Calculated properties

crystal  space group  system  functional  result  measured
Sr2CaMoO6  Fm-3m  at 1.5 GPa  PET-OMat-S (machine-learned potential)  min. optical phonon freq. at Γ (imag. as negative) -174.1 cm^-1  -
antifluorite Na₂S  -  ε_biax = +0.8% in the (001) plane  PET-OMat-S (machine-learned potential)  min. optical phonon freq. at Γ (imag. as negative) 176.2 cm^-1  -
Ga₂GeSiO₇  Cm  -  SevenNet-0+D3(BJ) (machine-learned potential)  min. optical phonon freq. at Γ (imag. as negative) -32.05 cm^-1  -
Sr₂HfLaO₆  Fm3̄m  -  SevenNet-l3i5 (machine-learned potential)  min. optical phonon freq. at Γ (imag. as negative) -191.0 cm^-1  -
α-LiAlO₂  -  ε_biax = -1.2% in the (0001) plane  GGA-PBEsol  min. optical phonon freq. at Γ (imag. as negative) 267.9 cm^-1; one-third of the trace of the high-frequency dielectric tensor 3.095; mean long-wavelength refractive index 1.759; optical birefringence (extraordinary minus ordinary) -0.046  unstrained LiAlO2 (phase not stated): refractive index = 1.624 (at 589 nm, in the basal plane)
OsFeSb3As  Pm  -  SevenNet-l3i5 (machine-learned potential)  min. optical phonon freq. at Γ (imag. as negative) 69.62 cm^-1  -
CdF2  -  sheet  PBE+D3  min. optical phonon freq. at Γ (imag. as negative) 232.6 cm^-1  -
1T-HfSe₂  P3̄m1  ε_biax = -3% in the (0001) plane  CHGNet 0.3.0+D3(BJ) (machine-learned potential)  min. optical phonon freq. at Γ (imag. as negative) 66.04 cm^-1  -
SnSi₅C₆  P3m1  -  GFN1-xTB (tight binding)  min. optical phonon freq. at Γ (imag. as negative) 81.20 cm^-1  -
tetradymite-type Sb2SeTe2  R-3m  +2% biaxial strain in the (0001) plane, other dimensions held  SevenNet-l3i5+D3(BJ) (machine-learned potential)  min. optical phonon freq. at Γ (imag. as negative) 39.96 cm^-1  -
BAs  P63/mmc  +3% uniaxial strain along [11-20]  GFN1-xTB (tight binding)  min. optical phonon freq. at Γ (imag. as negative) -189.5 cm^-1  -
Al₄SbP₃  P4̄3m  +2% [001] uniaxial strain  r²SCAN  min. optical phonon freq. at Γ (imag. as negative) 110.5 cm^-1  -
GeSi₇  Amm2  -  GFN1-xTB (tight binding)  min. optical phonon freq. at Γ (imag. as negative) 77.18 cm^-1  -
1T-SnSSe  -  external pressure of 1 GPa  PBE+D3(BJ)  min. optical phonon freq. at Γ (imag. as negative) 146.7 cm^-1  -
alpha-Co  -  ε_biax = +0.8% in the (0001) plane  PET-OMat-S (machine-learned potential)  min. optical phonon freq. at Γ (imag. as negative) 151.3 cm^-1  -
SnWO₅  Amm2  -  MACE-MPA-0 (machine-learned potential)  min. optical phonon freq. at Γ (imag. as negative) -60.69 cm^-1  -
rhombohedral perovskite CsGeI₃  -  ε_biax = -1% in the (112̄0) plane  GGA-PBEsol  min. optical phonon freq. at Γ (imag. as negative) 25.68 cm^-1  -
TlAuO  Cmme  -  GGA-PBEsol  min. optical phonon freq. at Γ (imag. as negative) -45.84 cm^-1  -
BaCaHf₂O₆  Imm2  -  MACE-MPA-0 (machine-learned potential)  min. optical phonon freq. at Γ (imag. as negative) -58.29 cm^-1  -
GeSSe  P3m1  -2.4% equibiaxial strain in (0001), other strain components zero  SevenNet-l3i5+D3(BJ) (machine-learned potential)  min. optical phonon freq. at Γ (imag. as negative) 140.8 cm^-1  -
GaAl₂AsSb₂  Imm2  external pressure of 1.5 GPa  r²SCAN  min. optical phonon freq. at Γ (imag. as negative) 67.56 cm^-1  -
CrCoB2  Amm2  -  PET-OMat-S (machine-learned potential)  min. optical phonon freq. at Γ (imag. as negative) 238.4 cm^-1  -
Zn₂STe  P3m1  external pressure of 1 GPa  PET-MAD-S 1.6 (machine-learned potential)  min. optical phonon freq. at Γ (imag. as negative) 56.34 cm^-1  -
wurtzite ZnO  P63mc  +1% uniaxial strain along [11-20], other dimensions held  PET-MAD-S 1.6 (machine-learned potential)  min. optical phonon freq. at Γ (imag. as negative) 94.04 cm^-1  -